First-principles data

compound & space group & method & calculated band gap [eV] & experiment \\
\hline
O12 Pt1 Sr4 Ti3 & #128 & HSE06 & 3.3 & - \\
Cs1 Na1 S3 U1 & #63 & HSE06 & 2.8 & - \\
Ba5 Ga2 O5 Pt2 & #139 & r2SCAN & 0.0 & - \\
Tl2Mg13Cd4Te18 & Pmm2 & r2SCAN & 1.5 & - \\
tantalum dioxyfluoride & #127 & HSE06 & 4.5 & TaO2F (Pm-3m): optical gap = 4.1 eV (powder, diffuse reflectance) \\
Cu2GeO3 & Cc & DD-r2SCANH with spin-orbit coupling & 1.8 & - \\
Cd1 P4 Zn1 & #14 & r2SCAN & 1.1 & - \\
Ba1 Ga4 La3 & #59 & r2SCAN+rVV10 & 0.0 & - \\
LiAuO2 & C2/m & HSE06 & 3.0 & - \\
Ca1 Cr3 Na4 O12 & #206 & r2SCAN & 2.9 & - \\
Al1 Ba1 P3 Th1 & #63 & HSE06 & 1.1 & - \\
BeWH$_4$CO$_4$ & #186 & HSE06 & 6.3 & - \\